Simulation summary

r2SCAN+U run on MgMn5Ti(PO4)6 in #1 finished: d ln μ/d ln V of the magnetic moment μ = 0.09, inverse volume compressibility = 96.6 GPa
r2SCAN run on ScZrAu in #63 finished: d ln μ/d ln V of the magnetic moment μ = 3.54, inverse volume compressibility = 95.6 GPa
r2SCAN run on NbV3Mo in #12 finished: d ln μ/d ln V of the magnetic moment μ = 12.5, inverse volume compressibility = 166 GPa
r2SCAN run on Ti3Co2Ni in #123 finished: d ln μ/d ln V of the magnetic moment μ = 1.95, inverse volume compressibility = 165 GPa
r2SCAN run on VCrC2 in #166 finished: d ln μ/d ln V of the magnetic moment μ = 1.44, inverse volume compressibility = 282 GPa
r2SCAN run on SrCr2P2 in #139 finished: d ln μ/d ln V of the magnetic moment μ = 0.68, inverse volume compressibility = 64.1 GPa
r2SCAN run on Co2MnSn in Fm-3m finished: d ln μ/d ln V of the magnetic moment μ = 0.56, inverse volume compressibility = 172 GPa
r2SCAN run on MgZr3Mn2 in #123 finished: d ln μ/d ln V of the magnetic moment μ = 0.89, inverse volume compressibility = 74.2 GPa
r2SCAN run on Ti3V3Pt2 in #155 finished: d ln μ/d ln V of the magnetic moment μ = 8.48, inverse volume compressibility = 181 GPa
r2SCAN run on Sc8Ni3 in C2/m finished: d ln μ/d ln V of the magnetic moment μ = 8.71, inverse volume compressibility = 77.0 GPa
r2SCAN run on Ba4Ir2Ga3 in #12 finished: d ln μ/d ln V of the magnetic moment μ = -1.09, inverse volume compressibility = 35.6 GPa
r2SCAN+U run on Ni2GaGeO6 in #146 finished: d ln μ/d ln V of the magnetic moment μ = 0.41, inverse volume compressibility = 216 GPa
r2SCAN run on ZrTiGe in #139 finished: d ln μ/d ln V of the magnetic moment μ = 1.00, inverse volume compressibility = 131 GPa
r2SCAN run on VCrMnGe in #216 finished: d ln μ/d ln V of the magnetic moment μ = 1.79, inverse volume compressibility = 189 GPa
r2SCAN run on Co3Pt in #139 finished: d ln μ/d ln V of the magnetic moment μ = 0.42, inverse volume compressibility = 208 GPa
r2SCAN run on Y2FeGa8 in #123 finished: d ln μ/d ln V of the magnetic moment μ = 1.58, inverse volume compressibility = 78.7 GPa
r2SCAN run on SmMnSi2 in #63 (remark: 4f moments left out) finished: d ln μ/d ln V of the magnetic moment μ = 1.46, inverse volume compressibility = 88.4 GPa
r2SCAN run on SrCo2Si in #166 finished: d ln μ/d ln V of the magnetic moment μ = 0.65, inverse volume compressibility = 79.2 GPa
r2SCAN run on GeV4Se4S4 in #216 finished: d ln μ/d ln V of the magnetic moment μ = 0.45, inverse volume compressibility = 66.5 GPa
r2SCAN run on FeNi5P in #123 finished: d ln μ/d ln V of the magnetic moment μ = 0.59, inverse volume compressibility = 207 GPa
r2SCAN run on ScFeGe in #129 finished: d ln μ/d ln V of the magnetic moment μ = 0.58, inverse volume compressibility = 107 GPa
r2SCAN run on Sc3Co4Si4 in #71 finished: d ln μ/d ln V of the magnetic moment μ = 3.49, inverse volume compressibility = 127 GPa
r2SCAN run on VCuZn2 in #123 finished: d ln μ/d ln V of the magnetic moment μ = 2.01, inverse volume compressibility = 124 GPa
r2SCAN run on CuPd2PtO6 in #65 finished: d ln μ/d ln V of the magnetic moment μ = 0.55, inverse volume compressibility = 199 GPa